DFT results

compound; case; functional; remark; ΔE_removal at the most favorable site found, with any ligands drawn from the surface [eV]
initially unpassivated ruthenium (10-10) surface with chlorine adsorbed to an areal density of 2.2 atoms/nm²; removal of one surface atom as Ru(g), 0.92 nm² cell; RPBE//r²SCAN+rVV10; "not checked against measurements; an upper bound; its electronic state is in doubt; r2SCAN+rVV10's magnetism here may be an artefact"; 7.07
initially unpassivated silver (111) surface with sulfur adsorbed to an areal density of 6.9 atoms/nm²; removal of one surface atom as Ag(g), 0.86 nm² cell; rev-vdW-DF2//r²SCAN+rVV10; "not checked against measurements; a rebuilt layer, which a real surface needn't reach; an upper bound"; 2.77
Ge(100)-(2×1), with one H on each dimer atom, after replacing 0.8 H per nm² by F; removal of one surface atom as GeF(g), 1.28 nm² cell; r²SCAN+rVV10; "not checked against measurements; an upper bound"; 5.04
initially clean monoclinic HfO2(-111) with 6.9 O per nm² each replaced by 2 Br; removal of one surface atom as HfBr4(g), 1.31 nm² cell; HSE06//r²SCAN+rVV10; "not checked against measurements; a rebuilt layer, which a real surface needn't reach; an upper bound"; -0.42